Formula	Symmetry	System	Functional	Remark	Result
Sc4Ga3Si	Pmm2, orthorhombic	-	r2SCAN	-	lattice constant a 3.799 Å; lattice constant b 4.053 Å; lattice constant c 10.11 Å
potassium bismuth sulfide	P-3m1, trigonal	(11-20) surface plane, 8.1 Å film	PBEsol+D3(BJ)	doubtful: it includes the strain energy of another functional's geometry	surface energy 0.70 J/m2
CaLaCuGa	-	(110)-oriented film, about 10 Å thick, with Sr for the outermost Ca	HSE06	-	computed band gap 0.00 eV
MgCo4Ga3	R-3m, rhombohedral	Ge on the Ga site (Ge_Ga) (8-fold site), 1 in 12	MACE-MPA-0 (machine-learned potential)	-	substitution energy 0.09 eV
Chevrel-phase Mo3Te4	-	Cu on the Mo site (Cu_Mo), 1 in 12	PBEsol	-	substitution energy 1.08 eV
ScZrPtPd	F-43m	(110) surface, 4.6 Å film	r2SCAN	-	work function 3.64 eV
Nb2W5	R-3m, rhombohedral	(0001) surface plane, 19.3 Å film	optB88-vdW	-	density of states within about 0.2 eV of the Fermi level 0.675 states/eV per atom
Y2RuFeSi2	P-4m2, tetragonal	-	r2SCAN	-	density of states within about 0.4 eV of the Fermi level 0.698 states/eV per atom